We ran HSE06 on a neutral F interstitial in monoclinic ScInCrF6 (#5) (27-atom supercell, referenced to the pure elements) and found that its formation energy is -3.25 eV.
When a neutral Ru-on-Co antisite (next to 9 Co and 3 Ni) in RuCo2Ni (P3m1) (36-atom cell, from the pure elements) is calculated with PET-OMat-S (machine-learned potential), the formation energy is 0.38 eV.
We ran r2SCAN+SOC on a neutral vacancy on the Ga sublattice (4-fold site) in tetragonal ordered SrAu2In0.5Ga1.5 (#115) (30-atom supercell, referenced to the pure elements) (remark: doubtful: it includes the strain energy of another functional's geometry) and found that its formation energy is 1.02 eV.
We ran GAM on a neutral vacancy on the Se sublattice (next to 1 Cu and 3 In) in rhombohedral CuBiIn4Se8 (#160) (28-atom supercell, referenced to the pure elements) (remark: doubtful: it includes the strain energy of another functional's geometry) and found that its formation energy is 0.76 eV.
We ran r2SCAN on a neutral vacancy on the Ge sublattice in tetragonal Pd3Ge (#140) (Ge-rich case, periodic cell with 32 atoms) and found that its formation energy is 2.67 eV.
When a neutral Pd-on-Rh antisite defect in trigonal Rh2Pd7 (#162) (Pd-rich case, periodic cell with 27 atoms) is calculated with PBEsol, the formation energy is 0.10 eV.
We ran HSE06 on a neutral vacancy on the Mo sublattice (site 1 of 3) in triclinic Hf2Ta3Mo3C8 (#1) (32-atom supercell, referenced to the pure elements) (remark: doubtful: it includes the strain energy of another functional's geometry) and found that its formation energy is 3.31 eV.
We ran r2SCAN on a neutral vacancy on the Zn sublattice (site 2 of 3) in monoclinic ordered Mg0.2Cd0.2Zn0.6O (#8) (30-atom supercell, referenced to the pure elements) and found that its formation energy is 6.41 eV.
When a neutral vacancy on the Nb sublattice in cubic Nb3W5 (#229) (Nb-rich case, periodic cell with 32 atoms) is calculated with r2SCAN, the formation energy is 5.12 eV.
When neutral H in an interstitial position in cubic FeIr7 (#225) (Ir-rich case, periodic cell with 32 atoms) is calculated with PBEsol, the formation energy is 0.62 eV.
We ran optB88-vdW on a neutral Ti vacancy in HfTiP (P31m) (27-atom cell, from the pure elements) (remark: doubtful: it includes the strain energy of another functional's geometry) and found that its formation energy is 1.25 eV.
We ran PBEsol on a neutral vacancy on the Te sublattice in a sheet of Cu2TeCl6 (36-atom supercell, referenced to the pure elements) and found that its formation energy is 1.00 eV.
When a neutral Mg interstitial in cubic Mg7TiH16 (#225) (24-atom supercell, referenced to the pure elements) is calculated with LDA (remark: doubtful: it includes the strain energy of another functional's geometry), the formation energy is 3.42 eV.
When a neutral Au vacancy (10-fold site) in CaPd4Au8 (C2/m) (26-atom cell, from the pure elements) is calculated with r2SCAN, the formation energy is 1.06 eV.
When a neutral In vacancy (next to 3 S and 3 Te) in In2GeSTe2 (P3m1) (24-atom cell, from the pure elements) is calculated with HSE06 (remark: doubtful: it includes the strain energy of another functional's geometry), the formation energy is 0.22 eV.
We ran r2SCAN on a neutral N vacancy in Zr2GaN (R3m) (28-atom cell, from the pure elements) and found that its formation energy is 4.75 eV.
When a neutral S vacancy (site 1 of 2) in Y8Ge3PS4 (R-3m) (32-atom cell, from the pure elements) is calculated with PET-OMat-S (machine-learned potential), the formation energy is 4.53 eV.
We ran r2SCAN on a neutral Mn interstitial in MnAu4Al2 (I4/mmm) (28-atom cell, from the pure elements) (remark: doubtful: it includes the strain energy of another functional's geometry) and found that its formation energy is -0.44 eV.
We ran r2SCAN on a neutral vacancy on the Mg sublattice in orthorhombic CaMg2S3 (#71) (30-atom supercell, referenced to the pure elements) and found that its formation energy is 6.08 eV.
When a neutral vacancy on the Fe sublattice in tetragonal ordered Zr0.25Ti0.75Fe (#123) (32-atom supercell, referenced to the pure elements) is calculated with r2SCAN-L (remark: doubtful: it includes the strain energy of another functional's geometry), the formation energy is 1.32 eV.
We ran HSE06+D3(BJ) on a neutral S-on-Se antisite defect (site 3 of 3) in monoclinic ordered InTe0.375Se0.375S0.25 (#6) (32-atom supercell, referenced to the pure elements) (remark: doubtful: it includes the strain energy of another functional's geometry) and found that its formation energy is -0.15 eV.
We ran mBEEF on a neutral As-on-Ga antisite defect (site 4 of 6) in triclinic ordered In0.25Ga0.75P0.375As0.625 (#1) (32-atom supercell, referenced to the pure elements) (remark: doubtful: it includes the strain energy of another functional's geometry) and found that its formation energy is 2.33 eV.
When a neutral vacancy on the Ir sublattice in cubic Y2IrNi (#225) (32-atom supercell, referenced to the pure elements) is calculated with HSE06 (remark: doubtful: it includes the strain energy of another functional's geometry), the formation energy is 2.13 eV.
When a neutral P interstitial in monoclinic MgV2P2O10 (#12) (30-atom supercell, referenced to the pure elements) is calculated with vdW-DF-cx (remark: doubtful: it includes the strain energy of another functional's geometry), the formation energy is 1.71 eV.
We ran PBEsol on a neutral Nb-on-Mo antisite defect (site 1 of 3) in rhombohedral NbMo7 (#166) (Nb-rich case, periodic cell with 32 atoms) and found that its formation energy is -0.37 eV.
When a neutral As-on-In antisite defect (site 3 of 4) in orthorhombic ordered InP0.875As0.125 (#47) (32-atom supercell, referenced to the pure elements) is calculated with r2SCAN, the formation energy is 0.70 eV.
We ran r2SCAN on a neutral P interstitial in monoclinic ordered In0.4Al0.6P0.4As0.6 (#5) (30-atom supercell, referenced to the pure elements) and found that its formation energy is 2.94 eV.
When a neutral Bi vacancy (next to 3 Ca and 4 Zn) in Ca2Zn2Bi3 (P-1) (28-atom cell, from the pure elements) is calculated with PBEsol, the formation energy is 1.31 eV.
When a neutral vacancy on the Co sublattice in tetragonal CaCoMnGe2 (#119) (25-atom supercell, referenced to the pure elements) is calculated with HSE06 (remark: doubtful: it includes the strain energy of another functional's geometry), the formation energy is 1.18 eV.
When a neutral vacancy on the Al sublattice (site 2 of 3) in tetragonal ordered AlP0.4Sb0.6 (#119) (50-atom supercell, referenced to the pure elements) is calculated with PBEsol, the formation energy is 1.97 eV.
We ran r2SCAN on a neutral Cu interstitial in RbCrSe2 (R3m) (28-atom cell, from the pure elements) and found that its formation energy is 1.49 eV.
When a neutral Nb vacancy (site 3 of 6) in Nb14WPt (Cmmm) (32-atom cell, from the pure elements) is calculated with r2SCAN+D3(BJ), the formation energy is 3.62 eV.